| crystal | method | remark | result |
|---|---|---|---|
| rhombohedral Ba2PCl (0001) covered by X1-La2SiO5 (010) | r2SCAN+rVV10 with HSE06 band edges | - | valence-band offset (La2SiO5 minus Ba2PCl) -3.17 eV; conduction-band offset (La2SiO5 minus Ba2PCl) 1.26 eV |
| R3m InSe(0001) on P-3m1 MgBr2(0001) | r2SCAN+rVV10 with HSE06 band edges | - | valence-band offset (InSe minus MgBr2) 2.36 eV; conduction-band offset (InSe minus MgBr2) -1.98 eV |
| foordite SnNb2O6 (100) covered by pyroxene-type BiGaO3 (010) | r2SCAN+rVV10 with HSE06 band edges | - | valence-band offset (BiGaO3 minus SnNb2O6) -0.99 eV; conduction-band offset (BiGaO3 minus SnNb2O6) -0.53 eV |
| orthorhombic GeS (001) covered by cubic Si (100) | r2SCAN+rVV10 with HSE06 band edges | - | valence-band offset (Si minus GeS) -0.03 eV; conduction-band offset (Si minus GeS) -0.60 eV |
| tetragonal CdGeAs2 (101) covered by tetragonal CdSnP2 (101), coincidence cell 2 | r2SCAN+rVV10 with dielectric-dependent hybrid r2SCAN band edges | not checked against measurements | valence-band offset (CdSnP2 minus CdGeAs2) -0.43 eV; conduction-band offset (CdSnP2 minus CdGeAs2) 0.40 eV |
| orthorhombic Si2CN4 (100) covered by orthorhombic Ag2GeO3 (001) | r2SCAN+rVV10 with HSE06 band edges | - | valence-band offset (Ag2GeO3 minus Si2CN4) 0.22 eV; conduction-band offset (Ag2GeO3 minus Si2CN4) -4.31 eV |
| I4/mmm Ca2ZnN2(001) on Pnma LaBO3(101) | r2SCAN+rVV10 with HSE06 band edges | - | valence-band offset (Ca2ZnN2 minus LaBO3) 3.61 eV; conduction-band offset (Ca2ZnN2 minus LaBO3) -1.52 eV |
| cubic Si (110) covered by tetragonal AgInSe2 (101) | r2SCAN+rVV10 with HSE06 band edges | - | valence-band offset (AgInSe2 minus Si) -0.33 eV; conduction-band offset (AgInSe2 minus Si) -0.56 eV |
| eulytite-type Bi4Ge3O12 (110) covered by orthorhombic Ca2Si (011) | r2SCAN+rVV10 with HSE06 band edges | - | valence-band offset (Ca2Si minus Bi4Ge3O12) 2.84 eV |
| tetragonal AlInP2 (112) [zincblende (110)] covered by tetragonal InGaP2 (112) [zincblende (110)], coincidence cell 2 | r2SCAN+rVV10 | not checked against measurements | valence-band offset (InGaP2 minus AlInP2) 0.26 eV; conduction-band offset (InGaP2 minus AlInP2) -0.17 eV |
| orthorhombic LiB3O5 (100) covered by cubic GaP (110) | r2SCAN+rVV10 with HSE06 band edges | - | valence-band offset (GaP minus LiB3O5) 4.27 eV; conduction-band offset (GaP minus LiB3O5) -1.93 eV |
| cubic GaAs (100) covered by tetragonal CdSnP2 (100), coincidence cell 2 | DFT-HSE06 | not checked against measurements | valence-band offset (CdSnP2 minus GaAs) -0.36 eV; conduction-band offset (CdSnP2 minus GaAs) -0.49 eV |
| F-43m BeSe(110) on I-42d CuGaS2(110) | DFT-HSE06 | - | valence-band offset (BeSe minus CuGaS2) -0.43 eV |
| C2/c Bi2Se3O10(100) on Pnma SrCaGe(001) | r2SCAN+rVV10 with HSE06 band edges | - | valence-band offset (Bi2Se3O10 minus SrCaGe) -3.49 eV |
| cubic TiNiSn (110) covered by orthorhombic ScAlN2 (010) [wurtzite (10-10)] | r2SCAN+rVV10 with HSE06 band edges | - | valence-band offset (ScAlN2 minus TiNiSn) -2.02 eV; conduction-band offset (ScAlN2 minus TiNiSn) 1.59 eV |
| R-3m BaSiF6(11-20) on P63/mmc InSe(0001) | r2SCAN+rVV10 with HSE06 band edges | - | valence-band offset (BaSiF6 minus InSe) -4.70 eV; conduction-band offset (BaSiF6 minus InSe) 4.49 eV |
| trigonal Te (10-10) covered by monoclinic Bi2O3 (010) | r2SCAN+rVV10 with HSE06 band edges | - | valence-band offset (Bi2O3 minus Te) -1.58 eV |
| cubic TiPtGe (100) covered by spinel ZnCr2O4 (100) | r2SCAN+rVV10 with HSE06 band edges | - | valence-band offset (ZnCr2O4 minus TiPtGe) -1.98 eV; conduction-band offset (ZnCr2O4 minus TiPtGe) 0.77 eV |
| TiO2 (110) (P42/mnm) covered by rhombohedral Ag3AsSe3 (11-20) | r2SCAN+rVV10 with HSE06 band edges | - | valence-band offset (Ag3AsSe3 minus TiO2) 2.77 eV; conduction-band offset (Ag3AsSe3 minus TiO2) 0.74 eV |
| F-43m BP(110) on R3c ZnSnO3(11-20) | r2SCAN+rVV10 with HSE06 band edges | - | valence-band offset (BP minus ZnSnO3) 2.73 eV; conduction-band offset (BP minus ZnSnO3) 1.54 eV |
| orthorhombic Ag2GeS3 (010) covered by hexagonal GdInO3 (10-10) | r2SCAN+rVV10 with HSE06 band edges | 4f levels left out | valence-band offset (GdInO3 minus Ag2GeS3) -1.67 eV; conduction-band offset (GdInO3 minus Ag2GeS3) 0.25 eV |
| monoclinic Al2O3 (100) covered by cubic ZnS (110) | r2SCAN+rVV10 with HSE06 band edges | - | valence-band offset (ZnS minus Al2O3) 1.47 eV; conduction-band offset (ZnS minus Al2O3) -1.76 eV |
| tetragonal CuInSe2 (110) covered by tetragonal AlGaAs2 (112) [zincblende (110)], coincidence cell 2 | r2SCAN+rVV10 | not checked against measurements | valence-band offset (AlGaAs2 minus CuInSe2) -0.38 eV; conduction-band offset (AlGaAs2 minus CuInSe2) 0.98 eV |
| cubic Si (100) covered by tetragonal ZnSnP2 (100), coincidence cell 3 | DFT-HSE06 | this method missed its lab check | valence-band offset (ZnSnP2 minus Si) 0.12 eV; conduction-band offset (ZnSnP2 minus Si) 0.71 eV |
| hexagonal CaIn2P2 (0001) covered by orthorhombic SrCaSn (100) | r2SCAN+rVV10 with HSE06 band edges | - | valence-band offset (SrCaSn minus CaIn2P2) -0.36 eV; conduction-band offset (SrCaSn minus CaIn2P2) -0.88 eV |
| rhombohedral ScAlCO (01-12) covered by zircon-type GdVO4 (110) | r2SCAN+rVV10 with HSE06 band edges | 4f levels left out | valence-band offset (GdVO4 minus ScAlCO) -4.01 eV; conduction-band offset (GdVO4 minus ScAlCO) -0.72 eV |
| I-42d AgAlSe2(110) on I-42d MgGeAs2(110) | r2SCAN+rVV10 with HSE06 band edges | not checked against measurements | valence-band offset (AgAlSe2 minus MgGeAs2) -0.80 eV; conduction-band offset (AgAlSe2 minus MgGeAs2) -0.01 eV |
| chalcopyrite ZnSnSb2 (110) covered by chalcopyrite AgGaTe2 (110) | r2SCAN+rVV10 with dielectric-dependent hybrid r2SCAN band edges | not checked against measurements | valence-band offset (AgGaTe2 minus ZnSnSb2) -0.57 eV; conduction-band offset (AgGaTe2 minus ZnSnSb2) 0.27 eV |
| Fm-3m Cs2GeF6(111) on Cmc21 Si2N2O(110) | r2SCAN+rVV10 with HSE06 band edges | - | valence-band offset (Cs2GeF6 minus Si2N2O) -4.23 eV; conduction-band offset (Cs2GeF6 minus Si2N2O) -2.09 eV |
| cubic ScNiBi (110) covered by cubic ScPtSb (110) | r2SCAN+rVV10 with HSE06 band edges | - | valence-band offset (ScPtSb minus ScNiBi) 0.19 eV; conduction-band offset (ScPtSb minus ScNiBi) 0.76 eV |
| I-42d ZnSnP2(110) on F-43m InP(110) | r2SCAN+rVV10 | not checked against measurements | valence-band offset (ZnSnP2 minus InP) 0.09 eV; conduction-band offset (ZnSnP2 minus InP) 0.33 eV |
| P-4m2 AlGaAs2(100) [zincblende (110)] on R-3 NaBiO3(0001) | r2SCAN+rVV10 with HSE06 band edges | - | valence-band offset (AlGaAs2 minus NaBiO3) 2.11 eV; conduction-band offset (AlGaAs2 minus NaBiO3) 1.22 eV |